First-principles data

rev-vdW-DF2//r2SCAN+rVV10 gives the reaction O-H* + HfI4 → O-HfI3* + HI at a full inhibitor layer of butylphosphonic acid (bound by BuPO3H2 + OH* → PC4H10O3* + H2O; 3.4 per nm²) on a-SiO2 (4.1 OH/nm²) (slab cell with a surface area of 1.45 nm²) (remark: not checked against measurements; one patch of a glass that a learned potential made; the separated products may be too high; the slab has a lower form) a ΔE, separated reactants → separated products of 0.59 eV.
rev-vdW-DF2 predicts that a 5-layer stack of BN in Ab Bc Ab Bc Ab stacking (stacking written from the bottom layer up, anion sites capitalized) (remark: not checked against measurements) has an average electrostatic potential at the atoms of layer 2 relative to those of layer 1 (layers numbered from the bottom) of 156.9 mV, an average electrostatic potential at the atoms of layer 3 relative to those of layer 2 (layers numbered from the bottom) of -128.7 mV, an average electrostatic potential at the atoms of layer 4 relative to those of layer 3 (layers numbered from the bottom) of 128.7 mV and an average electrostatic potential at the atoms of layer 5 relative to those of layer 4 (layers numbered from the bottom) of -156.9 mV.